{"formula": "LaCoNiP2", "case": "(100) film, about 8 Å thick, with Sc for the outermost La", "xc": "r2SCAN meta-GGA", "N(E) within ~0.2 eV of E_F [states/eV per atom]": 0.558}